{"formula": "(2×1)-reconstructed silicon (100) surface with one hydrogen atom bonded to each dimer atom", "case": "one impact of a neutral 25 eV H atom, impinging normally, impact parameters 1.92 Å (Si, 1.2 Å below the top) and 0.14 Å (Si, 2.5 Å below the top), slab 0 K, depth below the host's uppermost atom, negative if above", "xc": "r²SCAN molecular dynamics", "remark": "the pseudopotentials make the closest collision's repulsion too low; one trajectory, not a mean", "depth z of the projectile 5.6 fs into the simulation [Å]": 1.41, "depth z of the projectile 6.4 fs into the simulation [Å]": 1.79, "depth z of the projectile 9.3 fs into the simulation [Å]": 0.56, "depth z of the projectile 12.2 fs into the simulation [Å]": -1.03, "depth z of the projectile 15.2 fs into the simulation [Å]": -2.77, "depth z of the projectile 18.3 fs into the simulation [Å]": -4.59}
{"formula": "the reaction Si3H8* + F* → SiH3SiH2SiH2* + HF* on Si-terminated hexagonal MoSi2(10-11)", "xc": "harmonic transition-state theory on optB88-vdW//rev-vdW-DF2", "remark": "the same calculation in rev-vdW-DF2 missed its lab check on barriers; a bond is so stretched that an adsorbate may be little more than its pieces; the surface itself rearranges", "log10 of the reverse rate coefficient in s⁻¹ per surface site at 300 °C, for unit coverages of the reacting species": 3.1}
{"formula": "amorphous In-Ga oxide (In:Ga = 1:5)", "case": "O atom (bonded to 3 Ga at 1.81 to 1.94 Å) (the lower in coupling of 2 such), defect-free, quenched sample 3", "xc": "r²SCAN with semicore states", "remark": "such values missed their lab check; a learned potential made the glass", "¹⁷O C_Q [MHz]": 4.21}
{"formula": "wurtzite-type Ga0.67Sc0.33N(0001) capacitor with Ni-terminated NiAl(001) electrodes at zero bias", "case": "8 cation layers thick, ordered alloy with zigzag minority-cation chains, CsCl-type NiAl strained to match the film, abrupt interfaces, single domain", "xc": "LDA on r²SCAN+rVV10 geometries", "remark": "the same calculation in r2SCAN+rVV10 missed its lab check; includes any change in the interface's bonding", "n-type Schottky barrier for P away from the electrode relative to P toward it [eV]": 0.40}